Relaxed structures from a DFT study of N at the Σ7 (111) twist grain boundary in fcc Cu

They can include metastable forms and reference structures, such as a clean host or a free molecule. Learned potentials proposed many of the starting structures, and made any amorphous part.

A periodic cell (Cu273N), relaxed in r2SCAN with the first 42 atoms held:
274
Lattice="10.0342 5.7932 0 -10.0342 5.7932 0 0.9193 1.8469 27.0566" pbc="T T T"
Cu -2.649 2.04 0.041
Cu -4.966 2.892 0.038
Cu 1.723 2.892 0.038
Cu -0.711 3.716 0.015
Cu 5.978 3.716 0.015
Cu -7.898 6.226 0.034
Cu -1.209 6.226 0.034
Cu 5.481 6.226 0.034
Cu -5.994 7.833 0.041
Cu 0.696 7.833 0.041
Cu -1.621 8.685 0.038
Cu 2.634 9.509 0.015
Cu -0.296 1.278 0.087
Cu -3.052 4.601 0.088
Cu 3.637 4.601 0.088
Cu -5.489 5.315 0.107
Cu 1.201 5.315 0.107
Cu 7.89 5.315 0.107
Cu -3.64 7.071 0.087
Cu 3.049 7.071 0.087
Cu 0.293 10.394 0.088
Cu 1.228 2.668 24.914
Cu -2.705 5.989 24.91
Cu 3.984 5.988 24.91
Cu -4.551 7.746 24.891
Cu 2.138 7.746 24.891
Cu 8.828 7.746 24.891
Cu -2.117 8.461 24.914
Cu 4.572 8.461 24.914
Cu 0.64 11.782 24.91
Cu 3.565 3.552 24.982
Cu -0.69 4.374 24.962
Cu -5.063 5.232 24.956
Cu 1.626 5.232 24.956
Cu -6.964 6.836 24.963
Cu -0.274 6.836 24.963
Cu 6.415 6.836 24.963
Cu 0.22 9.345 24.982
Cu 6.91 9.345 24.982
Cu -4.034 10.167 24.962
Cu 2.655 10.167 24.962
Cu -1.718 11.024 24.956
Cu 2.633 1.789 2.117
Cu 0.251 2.635 2.109
Cu -2.139 3.439 2.107
Cu 4.551 3.437 2.106
Cu -4.522 4.268 2.133
Cu 2.168 4.268 2.132
Cu -6.94 5.101 2.113
Cu -0.25 5.101 2.113
Cu 6.44 5.1 2.113
Cu -9.316 5.946 2.127
Cu -2.626 5.945 2.129
Cu 4.063 5.946 2.127
Cu -5.021 6.753 2.131
Cu 1.667 6.753 2.129
Cu 8.357 6.754 2.13
Cu -0.713 7.582 2.118
Cu 5.978 7.583 2.116
Cu -3.094 8.428 2.11
Cu 3.595 8.429 2.109
Cu 1.205 9.232 2.106
Cu -1.177 10.062 2.133
Cu 1.2 1.521 4.179
Cu -1.187 2.347 4.176
Cu -3.575 3.169 4.179
Cu 3.115 3.167 4.178
Cu -5.97 4.003 4.18
Cu 0.721 4.002 4.18
Cu -1.671 4.826 4.178
Cu 5.018 4.826 4.173
Cu -4.057 5.654 4.187
Cu 2.632 5.655 4.182
Cu 9.321 5.657 4.185
Cu -6.448 6.479 4.181
Cu 0.239 6.48 4.18
Cu 6.929 6.481 4.178
Cu -2.146 7.315 4.181
Cu 4.544 7.316 4.177
Cu -4.532 8.138 4.177
Cu 2.155 8.139 4.173
Cu -0.232 8.962 4.18
Cu -2.623 9.796 4.181
Cu 1.672 10.619 4.176
Cu -0.235 1.247 6.24
Cu -2.623 2.07 6.239
Cu 1.676 2.896 6.239
Cu -0.715 3.727 6.243
Cu 3.585 4.549 6.234
Cu -3.103 4.55 6.242
Cu -5.492 5.38 6.247
Cu 1.196 5.379 6.241
Cu 7.885 5.383 6.241
Cu -7.882 6.204 6.238
Cu -1.193 6.208 6.24
Cu 5.497 6.208 6.233
Cu -3.581 7.036 6.242
Cu 3.107 7.037 6.233
Cu -5.969 7.859 6.24
Cu 0.717 7.862 6.239
Cu -1.671 8.691 6.245
Cu 5.019 8.692 6.238
Cu -4.06 9.519 6.238
Cu 2.626 9.518 6.236
Cu 0.237 10.345 6.239
Cu 0.241 2.627 8.302
Cu -2.15 3.45 8.308
Cu 4.536 3.445 8.297
Cu -4.538 4.271 8.307
Cu 2.151 4.27 8.297
Cu -6.927 5.102 8.3
Cu -0.234 5.109 8.306
Cu 6.453 5.11 8.297
Cu -2.627 5.931 8.298
Cu 4.061 5.931 8.284
Cu -5.014 6.759 8.309
Cu 1.671 6.764 8.294
Cu 8.369 6.766 8.304
Cu -7.405 7.58 8.302
Cu -0.718 7.587 8.307
Cu 5.978 7.587 8.293
Cu -3.112 8.419 8.305
Cu 3.577 8.418 8.293
Cu 1.185 9.247 8.299
Cu -1.2 10.071 8.303
Cu 0.716 11.727 8.292
Cu 5.023 4.823 10.337
Cu 2.62 5.651 10.332
Cu 4.54 7.322 10.328
Cu 1.182 1.522 10.352
Cu -1.189 2.361 10.375
Cu 3.095 3.148 10.368
Cu -3.58 3.158 10.376
Cu 0.721 4.005 10.367
Cu -1.659 4.836 10.359
Cu -4.059 5.639 10.36
Cu -6.437 6.474 10.37
Cu 0.251 6.497 10.372
Cu 6.957 6.489 10.364
Cu -2.165 7.319 10.357
Cu -4.554 8.141 10.376
Cu 2.128 8.167 10.357
Cu -0.258 8.964 10.373
Cu -2.634 9.8 10.368
Cu 4.059 9.792 10.364
Cu 1.676 10.635 10.352
Cu -0.712 11.439 10.355
Cu 5.574 6.258 12.344
Cu 3.02 7.087 12.328
Cu -3.036 4.522 12.409
Cu 3.585 4.465 12.356
Cu 1.16 5.366 12.44
Cu -7.888 6.271 12.39
Cu -1.204 6.277 12.394
Cu -3.635 6.98 12.404
Cu 9.752 6.989 12.4
Cu 5.007 8.738 12.434
Cu -4.025 9.496 12.438
Cu 0.297 10.32 12.403
Cu 1.616 2.894 12.457
Cu -0.698 3.746 12.451
Cu 7.916 5.348 12.46
Cu -5.48 5.362 12.456
Cu -5.976 7.853 12.476
Cu 0.696 7.88 12.476
Cu 7.423 7.875 12.477
Cu -1.712 8.694 12.455
Cu 2.647 9.569 12.45
N 4.051 5.959 13.525
Cu 2.628 2.349 14.598
Cu -1.73 3.233 14.593
Cu 0.676 4.045 14.574
Cu -3.659 4.943 14.64
Cu -5.506 6.56 14.595
Cu 1.136 6.556 14.611
Cu 7.895 6.576 14.594
Cu -3.063 7.406 14.645
Cu -0.716 8.172 14.599
Cu 5.992 8.218 14.614
Cu -5.047 8.98 14.614
Cu 1.598 9.03 14.588
Cu -2.631 9.842 14.573
Cu 4.039 9.864 14.571
Cu -0.308 10.725 14.645
Cu 0.271 1.608 14.651
Cu 2.998 4.836 14.709
Cu -1.235 5.649 14.657
Cu 5.554 5.668 14.722
Cu 3.566 7.456 14.688
Cu 2.115 11.445 14.658
Cu -0.28 2.966 16.679
Cu 2.107 3.764 16.691
Cu -2.188 4.61 16.694
Cu 4.516 4.607 16.724
Cu 0.228 5.433 16.679
Cu 6.939 5.441 16.693
Cu -6.461 5.455 16.678
Cu -4.082 6.291 16.689
Cu 2.6 6.277 16.713
Cu 9.303 6.283 16.696
Cu -8.379 7.089 16.7
Cu -1.681 7.094 16.693
Cu 5.002 7.109 16.718
Cu -5.997 7.931 16.687
Cu 0.702 7.925 16.683
Cu 7.38 7.923 16.685
Cu -3.603 8.773 16.676
Cu 3.075 8.782 16.677
Cu -1.21 9.57 16.677
Cu 5.461 9.583 16.675
Cu 1.16 10.407 16.698
Cu -3.132 3.518 18.749
Cu -0.738 4.348 18.747
Cu -5.035 5.18 18.744
Cu -0.255 6.828 18.748
Cu -4.56 7.666 18.745
Cu -2.171 8.488 18.743
Cu 2.61 10.149 18.748
Cu 1.165 2.69 18.751
Cu 3.556 3.518 18.763
Cu 1.652 5.173 18.758
Cu -2.648 6.005 18.754
Cu 4.041 6.004 18.769
Cu -6.949 6.835 18.753
Cu 6.432 6.828 18.76
Cu 2.131 7.666 18.753
Cu 8.813 7.658 18.75
Cu 4.516 8.494 18.755
Cu 0.22 9.31 18.753
Cu -4.077 10.142 18.761
Cu -1.684 10.966 18.752
Cu 0.696 11.795 18.76
Cu -1.695 3.25 20.813
Cu 0.697 4.082 20.815
Cu -3.603 4.907 20.816
Cu 3.086 4.906 20.826
Cu -1.216 5.731 20.814
Cu 5.474 5.73 20.823
Cu -5.518 6.566 20.809
Cu 1.17 6.566 20.814
Cu 7.86 6.563 20.816
Cu -3.127 7.392 20.807
Cu 3.562 7.393 20.814
Cu 10.248 7.389 20.811
Cu -7.435 8.219 20.821
Cu -0.742 8.218 20.813
Cu 5.948 8.219 20.819
Cu -5.04 9.043 20.818
Cu 1.652 9.046 20.817
Cu -2.643 9.876 20.816
Cu 4.045 9.88 20.814
Cu -0.256 10.697 20.82
Cu 2.13 11.526 20.816
Cu -0.247 2.992 22.865
Cu 2.135 3.822 22.892
Cu -2.164 4.625 22.886
Cu 4.526 4.624 22.89
Cu 0.218 5.47 22.878
Cu 6.908 5.47 22.881
Cu -4.09 6.301 22.864
Cu 2.598 6.301 22.868
Cu -8.386 7.109 22.87
Cu -1.695 7.109 22.869
Cu 4.994 7.109 22.872
Cu -6.009 7.952 22.883
Cu 0.68 7.954 22.882
Cu 7.371 7.952 22.883
Cu -3.59 8.785 22.865
Cu 3.1 8.787 22.866
Cu -1.208 9.614 22.891
Cu 5.481 9.616 22.89
Cu 1.182 10.419 22.888
Cu 3.563 11.265 22.879
Cu -0.746 12.092 22.866

A periodic cell (Cu273N), relaxed in r2SCAN with the first 42 atoms held:
274
Lattice="10.0342 5.7932 0 -10.0342 5.7932 0 0.9193 1.8469 27.0566" pbc="T T T"
Cu -2.649 2.04 0.041
Cu -4.966 2.892 0.038
Cu 1.723 2.892 0.038
Cu -0.711 3.716 0.015
Cu 5.978 3.716 0.015
Cu -7.898 6.226 0.034
Cu -1.209 6.226 0.034
Cu 5.481 6.226 0.034
Cu -5.994 7.833 0.041
Cu 0.696 7.833 0.041
Cu -1.621 8.685 0.038
Cu 2.634 9.509 0.015
Cu -0.296 1.278 0.087
Cu -3.052 4.601 0.088
Cu 3.637 4.601 0.088
Cu -5.489 5.315 0.107
Cu 1.201 5.315 0.107
Cu 7.89 5.315 0.107
Cu -3.64 7.071 0.087
Cu 3.049 7.071 0.087
Cu 0.293 10.394 0.088
Cu 1.228 2.668 24.914
Cu -2.705 5.989 24.91
Cu 3.984 5.988 24.91
Cu -4.551 7.746 24.891
Cu 2.138 7.746 24.891
Cu 8.828 7.746 24.891
Cu -2.117 8.461 24.914
Cu 4.572 8.461 24.914
Cu 0.64 11.782 24.91
Cu 3.565 3.552 24.982
Cu -0.69 4.374 24.962
Cu -5.063 5.232 24.956
Cu 1.626 5.232 24.956
Cu -6.964 6.836 24.963
Cu -0.274 6.836 24.963
Cu 6.415 6.836 24.963
Cu 0.22 9.345 24.982
Cu 6.91 9.345 24.982
Cu -4.034 10.167 24.962
Cu 2.655 10.167 24.962
Cu -1.718 11.024 24.956
Cu 2.652 1.755 2.116
Cu 0.269 2.6 2.109
Cu -2.12 3.403 2.106
Cu 4.57 3.404 2.104
Cu -4.502 4.233 2.13
Cu 2.186 4.235 2.132
Cu -6.92 5.065 2.11
Cu -0.232 5.065 2.113
Cu 6.458 5.065 2.115
Cu -9.296 5.911 2.128
Cu -2.606 5.911 2.129
Cu 4.082 5.91 2.13
Cu -5.001 6.719 2.131
Cu 1.688 6.717 2.131
Cu 8.377 6.718 2.132
Cu -0.692 7.548 2.115
Cu 5.997 7.547 2.119
Cu -3.073 8.394 2.109
Cu 3.616 8.392 2.109
Cu 1.227 9.196 2.102
Cu -1.157 10.028 2.13
Cu 1.236 1.454 4.178
Cu -1.151 2.277 4.178
Cu -3.537 3.1 4.181
Cu 3.152 3.102 4.177
Cu -5.929 3.934 4.175
Cu 0.756 3.934 4.179
Cu -1.635 4.756 4.177
Cu 5.055 4.757 4.177
Cu -4.017 5.587 4.185
Cu 2.668 5.587 4.19
Cu -6.411 6.411 4.175
Cu 0.276 6.409 4.177
Cu 6.967 6.411 4.184
Cu -2.106 7.248 4.179
Cu 4.582 7.245 4.181
Cu -4.493 8.072 4.174
Cu 2.197 8.068 4.172
Cu -0.19 8.893 4.174
Cu -2.585 9.729 4.179
Cu 1.712 10.55 4.169
Cu -0.675 11.38 4.188
Cu -0.182 1.144 6.242
Cu 1.728 2.798 6.238
Cu -0.663 3.623 6.244
Cu -3.049 4.448 6.245
Cu 3.639 4.45 6.242
Cu -5.434 5.279 6.236
Cu 1.249 5.275 6.245
Cu 7.942 5.28 6.248
Cu -7.827 6.107 6.227
Cu -1.138 6.102 6.239
Cu 5.551 6.105 6.242
Cu -3.521 6.937 6.236
Cu 3.165 6.935 6.245
Cu -5.912 7.761 6.232
Cu 0.777 7.752 6.23
Cu 7.465 7.76 6.245
Cu -1.609 8.592 6.236
Cu 5.074 8.589 6.241
Cu -4.002 9.42 6.238
Cu 2.686 9.415 6.229
Cu 0.298 10.242 6.233
Cu 0.306 2.495 8.307
Cu -2.082 3.313 8.313
Cu 4.615 3.315 8.296
Cu -4.47 4.141 8.307
Cu 2.219 4.139 8.308
Cu -6.855 4.968 8.277
Cu -0.164 4.966 8.313
Cu 6.526 4.974 8.306
Cu -2.553 5.796 8.298
Cu 4.135 5.795 8.303
Cu -4.931 6.631 8.287
Cu 1.751 6.617 8.301
Cu 8.441 6.629 8.311
Cu -0.639 7.446 8.291
Cu -7.334 7.455 8.285
Cu 6.045 7.454 8.303
Cu -3.022 8.29 8.296
Cu 3.653 8.285 8.305
Cu 1.264 9.09 8.281
Cu -1.113 9.936 8.3
Cu 0.79 11.59 8.285
Cu 1.27 1.361 10.336
Cu -6.338 6.317 10.31
Cu -2.054 7.147 10.346
Cu 1.747 10.41 10.304
Cu -1.107 2.19 10.39
Cu -3.506 3.008 10.379
Cu 3.196 3.008 10.358
Cu 0.812 3.835 10.403
Cu -1.578 4.659 10.367
Cu 5.116 4.66 10.362
Cu -3.964 5.483 10.355
Cu 2.723 5.472 10.367
Cu 0.35 6.316 10.362
Cu 7.038 6.333 10.365
Cu 4.619 7.152 10.354
Cu -4.418 7.985 10.352
Cu 2.236 7.955 10.371
Cu -0.16 8.78 10.359
Cu 4.135 9.64 10.37
Cu -2.526 9.65 10.365
Cu -0.617 11.274 10.362
Cu -7.802 5.891 12.238
Cu -2.945 4.338 12.443
Cu 3.746 4.363 12.435
Cu -5.326 5.165 12.44
Cu -1.046 6.041 12.369
Cu 5.633 6.063 12.365
Cu -3.458 6.776 12.411
Cu 3.19 6.779 12.421
Cu 9.847 6.781 12.421
Cu -5.769 7.71 12.354
Cu -1.635 8.506 12.424
Cu 5.053 8.505 12.433
Cu -3.923 9.347 12.45
Cu 2.748 9.278 12.45
Cu 0.348 10.096 12.427
Cu 1.738 2.694 12.469
Cu -0.577 3.523 12.474
Cu 1.328 5.193 12.481
Cu 0.797 7.698 12.454
Cu 7.488 7.726 12.466
Cu -2.035 11.003 12.464
N -7.189 7.138 13.53
Cu -1.821 3.383 14.586
Cu 0.575 4.225 14.614
Cu -3.727 5.076 14.592
Cu 2.977 5.12 14.603
Cu 7.784 6.643 14.6
Cu -5.565 6.688 14.617
Cu 1.092 6.662 14.609
Cu -3.177 7.578 14.621
Cu 3.515 7.582 14.624
Cu -0.765 8.314 14.621
Cu 5.932 8.313 14.624
Cu -5.127 9.204 14.598
Cu 1.535 9.159 14.577
Cu -2.729 9.975 14.586
Cu 3.966 9.966 14.586
Cu -0.387 10.858 14.589
Cu 0.097 1.801 14.655
Cu -1.346 5.843 14.686
Cu 5.365 5.842 14.683
Cu 1.972 11.611 14.681
Cu 2.516 2.7 14.807
Cu -0.334 3.105 16.699
Cu 2.042 3.971 16.745
Cu -2.254 4.727 16.692
Cu 4.425 4.732 16.692
Cu -6.534 5.567 16.686
Cu 0.142 5.586 16.701
Cu 6.843 5.56 16.684
Cu -4.145 6.403 16.667
Cu 2.541 6.429 16.687
Cu 9.233 6.393 16.679
Cu -8.464 7.229 16.737
Cu -1.763 7.233 16.7
Cu 4.929 7.23 16.696
Cu 0.63 8.048 16.687
Cu 7.326 8.038 16.682
Cu -6.048 8.055 16.732
Cu -3.682 8.888 16.68
Cu 3.008 8.9 16.675
Cu -1.292 9.7 16.667
Cu 5.405 9.705 16.664
Cu 1.088 10.523 16.68
Cu -3.181 3.61 18.746
Cu 5.895 4.443 18.747
Cu -5.085 5.272 18.742
Cu -2.701 6.097 18.746
Cu 3.986 6.099 18.749
Cu 2.076 7.768 18.75
Cu 8.768 7.752 18.746
Cu -2.228 8.586 18.749
Cu 4.464 8.588 18.743
Cu 0.16 9.41 18.747
Cu 2.552 10.241 18.749
Cu -1.744 11.064 18.743
Cu 1.119 2.797 18.773
Cu 3.508 3.618 18.778
Cu -0.79 4.448 18.758
Cu 1.597 5.296 18.774
Cu -7 6.923 18.77
Cu -0.316 6.934 18.762
Cu 6.377 6.924 18.752
Cu -4.605 7.751 18.756
Cu 0.639 11.887 18.761
Cu -1.732 3.313 20.812
Cu 0.663 4.153 20.824
Cu -3.638 4.97 20.813
Cu 3.051 4.975 20.827
Cu -1.253 5.796 20.817
Cu 5.436 5.795 20.814
Cu -5.553 6.628 20.818
Cu 1.132 6.641 20.823
Cu 7.822 6.629 20.812
Cu -3.161 7.453 20.809
Cu 3.525 7.456 20.804
Cu 10.213 7.455 20.813
Cu -7.467 8.284 20.832
Cu -0.781 8.288 20.819
Cu 5.91 8.284 20.814
Cu -5.072 9.106 20.82
Cu 1.612 9.112 20.816
Cu -2.683 9.943 20.811
Cu 4.007 9.943 20.809
Cu -0.297 10.764 20.819
Cu 2.091 11.588 20.82
Cu -0.266 3.026 22.866
Cu 2.118 3.856 22.897
Cu -2.183 4.657 22.885
Cu 4.508 4.658 22.887
Cu 0.198 5.506 22.881
Cu 6.887 5.503 22.878
Cu -4.108 6.332 22.866
Cu 2.58 6.335 22.868
Cu -8.406 7.141 22.872
Cu -1.714 7.142 22.869
Cu 4.975 7.143 22.867
Cu -6.026 7.985 22.889
Cu 0.661 7.99 22.888
Cu 7.351 7.986 22.883
Cu -3.608 8.817 22.864
Cu 3.08 8.819 22.861
Cu -1.23 9.649 22.892
Cu 5.462 9.649 22.889
Cu 1.162 10.452 22.887
Cu 3.544 11.297 22.88
Cu -0.766 12.126 22.867

A periodic cell (Cu273N), relaxed in r2SCAN with the first 42 atoms held:
274
Lattice="10.0342 5.7932 0 -10.0342 5.7932 0 0.9193 1.8469 27.0566" pbc="T T T"
Cu -2.649 2.04 0.041
Cu -4.966 2.892 0.038
Cu 1.723 2.892 0.038
Cu -0.711 3.716 0.015
Cu 5.978 3.716 0.015
Cu -7.898 6.226 0.034
Cu -1.209 6.226 0.034
Cu 5.481 6.226 0.034
Cu -5.994 7.833 0.041
Cu 0.696 7.833 0.041
Cu -1.621 8.685 0.038
Cu 2.634 9.509 0.015
Cu -0.296 1.278 0.087
Cu -3.052 4.601 0.088
Cu 3.637 4.601 0.088
Cu -5.489 5.315 0.107
Cu 1.201 5.315 0.107
Cu 7.89 5.315 0.107
Cu -3.64 7.071 0.087
Cu 3.049 7.071 0.087
Cu 0.293 10.394 0.088
Cu 1.228 2.668 24.914
Cu -2.705 5.989 24.91
Cu 3.984 5.988 24.91
Cu -4.551 7.746 24.891
Cu 2.138 7.746 24.891
Cu 8.828 7.746 24.891
Cu -2.117 8.461 24.914
Cu 4.572 8.461 24.914
Cu 0.64 11.782 24.91
Cu 3.565 3.552 24.982
Cu -0.69 4.374 24.962
Cu -5.063 5.232 24.956
Cu 1.626 5.232 24.956
Cu -6.964 6.836 24.963
Cu -0.274 6.836 24.963
Cu 6.415 6.836 24.963
Cu 0.22 9.345 24.982
Cu 6.91 9.345 24.982
Cu -4.034 10.167 24.962
Cu 2.655 10.167 24.962
Cu -1.718 11.024 24.956
Cu 2.633 1.774 2.117
Cu 0.251 2.619 2.11
Cu -2.137 3.422 2.107
Cu 4.552 3.423 2.105
Cu -4.519 4.253 2.13
Cu 2.168 4.253 2.131
Cu -6.938 5.085 2.112
Cu -0.249 5.085 2.113
Cu 6.44 5.086 2.113
Cu -9.314 5.931 2.128
Cu -2.623 5.929 2.128
Cu 4.064 5.93 2.128
Cu -5.02 6.739 2.128
Cu 1.669 6.737 2.129
Cu 8.359 6.738 2.132
Cu -0.71 7.568 2.116
Cu 5.979 7.567 2.117
Cu -3.092 8.414 2.107
Cu 3.598 8.412 2.108
Cu 1.208 9.216 2.104
Cu -1.175 10.047 2.131
Cu 1.2 1.491 4.18
Cu -1.185 2.315 4.18
Cu -3.571 3.137 4.179
Cu 3.115 3.138 4.177
Cu -5.965 3.971 4.176
Cu 0.722 3.973 4.178
Cu -1.667 4.795 4.177
Cu 5.019 4.796 4.175
Cu -4.053 5.625 4.181
Cu 2.634 5.624 4.185
Cu 9.325 5.626 4.187
Cu -6.447 6.449 4.176
Cu 0.242 6.451 4.177
Cu 6.932 6.451 4.184
Cu -2.143 7.287 4.174
Cu 4.546 7.283 4.178
Cu -4.53 8.109 4.173
Cu 2.162 8.107 4.171
Cu -0.227 8.934 4.178
Cu -2.622 9.767 4.177
Cu 1.676 10.589 4.173
Cu -0.234 1.198 6.246
Cu 1.675 2.853 6.238
Cu -0.712 3.681 6.245
Cu -3.1 4.504 6.236
Cu 3.586 4.505 6.24
Cu -5.488 5.334 6.235
Cu 1.198 5.336 6.241
Cu 7.891 5.336 6.245
Cu -7.88 6.162 6.232
Cu -1.189 6.165 6.23
Cu 5.5 6.161 6.237
Cu -3.577 6.994 6.232
Cu 3.113 6.99 6.237
Cu -5.967 7.817 6.234
Cu 0.727 7.818 6.234
Cu 7.413 7.818 6.248
Cu -1.665 8.649 6.236
Cu 5.024 8.642 6.236
Cu -4.058 9.476 6.236
Cu 2.634 9.472 6.232
Cu 0.245 10.301 6.241
Cu 0.238 2.567 8.309
Cu -2.149 3.392 8.314
Cu 4.538 3.389 8.297
Cu -4.534 4.205 8.291
Cu 2.147 4.216 8.299
Cu -6.922 5.043 8.289
Cu 6.457 5.048 8.302
Cu -0.237 5.055 8.301
Cu -2.622 5.874 8.281
Cu 4.066 5.871 8.296
Cu -5.009 6.699 8.289
Cu 1.684 6.704 8.298
Cu 8.37 6.702 8.314
Cu -7.405 7.526 8.29
Cu -0.704 7.53 8.286
Cu 5.977 7.521 8.303
Cu -3.102 8.364 8.292
Cu 3.586 8.356 8.296
Cu 1.202 9.182 8.298
Cu -1.189 10.012 8.305
Cu 0.725 11.667 8.298
Cu -4.052 5.549 10.326
Cu -6.439 6.404 10.338
Cu -2.13 7.246 10.319
Cu -4.537 8.067 10.342
Cu 1.685 10.546 10.347
Cu 1.185 1.459 10.352
Cu -1.197 2.284 10.393
Cu -3.588 3.077 10.375
Cu 3.089 3.095 10.355
Cu 0.71 3.947 10.369
Cu -1.667 4.764 10.36
Cu 5.027 4.754 10.353
Cu 2.635 5.578 10.352
Cu 0.273 6.424 10.357
Cu 6.95 6.413 10.373
Cu 4.532 7.243 10.353
Cu 2.157 8.076 10.376
Cu -0.23 8.887 10.361
Cu -2.624 9.729 10.372
Cu 4.066 9.72 10.357
Cu -0.702 11.368 10.364
Cu -3.506 6.828 12.314
Cu 1.604 2.817 12.448
Cu -3.038 4.403 12.419
Cu 3.603 4.453 12.394
Cu -5.471 5.265 12.428
Cu -7.901 6.158 12.361
Cu -1.136 6.174 12.365
Cu 5.495 6.167 12.374
Cu 3.075 6.907 12.416
Cu 9.748 6.897 12.417
Cu -6.066 7.779 12.396
Cu -1.666 8.634 12.424
Cu 2.664 9.456 12.447
Cu 0.301 10.227 12.412
Cu -0.682 3.665 12.452
Cu 1.224 5.299 12.461
Cu 7.902 5.295 12.462
Cu 0.735 7.807 12.47
Cu 7.401 7.789 12.478
Cu 4.971 8.608 12.454
Cu -4.039 9.479 12.454
N -4.522 7.867 13.548
Cu 0.256 1.685 14.637
Cu 2.599 2.459 14.626
Cu -1.74 3.286 14.591
Cu 0.692 4.111 14.57
Cu 3.026 5.046 14.629
Cu -5.566 6.58 14.626
Cu 1.176 6.615 14.591
Cu 7.878 6.614 14.595
Cu 3.601 7.501 14.642
Cu -0.696 8.242 14.604
Cu 5.982 8.251 14.608
Cu 1.599 9.087 14.592
Cu -2.636 9.934 14.605
Cu 4.027 9.907 14.575
Cu -0.306 10.796 14.624
Cu -3.649 4.964 14.653
Cu -1.215 5.711 14.673
Cu 5.47 5.795 14.699
Cu -3.013 7.441 14.68
Cu -5.138 9.227 14.72
Cu 2.099 11.519 14.674
Cu -0.266 3.033 16.67
Cu 2.131 3.848 16.667
Cu -2.185 4.665 16.698
Cu 4.494 4.707 16.733
Cu -6.469 5.5 16.684
Cu 0.24 5.495 16.681
Cu 6.915 5.504 16.695
Cu -4.085 6.336 16.71
Cu 9.295 6.34 16.686
Cu 2.602 6.36 16.697
Cu -1.678 7.15 16.7
Cu -8.383 7.153 16.698
Cu 4.994 7.184 16.71
Cu -6.006 7.987 16.72
Cu 0.698 7.981 16.687
Cu 7.382 7.982 16.682
Cu -3.607 8.828 16.711
Cu 3.067 8.832 16.682
Cu -1.225 9.629 16.672
Cu 5.459 9.641 16.68
Cu 1.146 10.455 16.697
Cu 1.171 2.743 18.742
Cu -0.738 4.395 18.746
Cu 1.659 5.222 18.746
Cu 8.817 7.708 18.743
Cu 2.601 10.191 18.749
Cu -1.69 11.014 18.748
Cu -3.134 3.563 18.752
Cu 3.557 3.569 18.768
Cu 5.951 4.398 18.766
Cu -5.041 5.223 18.757
Cu -2.649 6.047 18.76
Cu 4.037 6.063 18.768
Cu -6.954 6.874 18.762
Cu -0.257 6.872 18.752
Cu 6.428 6.877 18.756
Cu -4.562 7.707 18.766
Cu 2.126 7.712 18.758
Cu -2.171 8.53 18.756
Cu 4.51 8.545 18.754
Cu 0.208 9.353 18.752
Cu 0.692 11.842 18.752
Cu -1.696 3.281 20.812
Cu 0.697 4.115 20.809
Cu -3.605 4.937 20.82
Cu 3.086 4.941 20.825
Cu -1.217 5.76 20.817
Cu 5.472 5.764 20.823
Cu -5.523 6.596 20.821
Cu 1.169 6.594 20.812
Cu 7.859 6.597 20.812
Cu -3.128 7.42 20.815
Cu 3.561 7.428 20.815
Cu 10.249 7.423 20.805
Cu -0.742 8.247 20.82
Cu -7.435 8.251 20.821
Cu 5.945 8.25 20.818
Cu -5.041 9.075 20.826
Cu 1.645 9.076 20.816
Cu -2.645 9.907 20.817
Cu 4.039 9.911 20.818
Cu -0.259 10.731 20.818
Cu 2.124 11.555 20.819
Cu -0.247 3.008 22.863
Cu 2.134 3.839 22.891
Cu -2.164 4.64 22.886
Cu 4.526 4.641 22.892
Cu 0.216 5.486 22.879
Cu 6.907 5.487 22.88
Cu -4.092 6.315 22.868
Cu 2.598 6.318 22.867
Cu -8.387 7.124 22.869
Cu -1.696 7.124 22.871
Cu 4.994 7.125 22.872
Cu -6.011 7.969 22.888
Cu 0.681 7.968 22.883
Cu 7.37 7.97 22.883
Cu -3.59 8.801 22.868
Cu 3.096 8.802 22.866
Cu -1.208 9.63 22.891
Cu 5.479 9.631 22.89
Cu 1.179 10.434 22.89
Cu 3.56 11.28 22.882
Cu -0.747 12.109 22.864
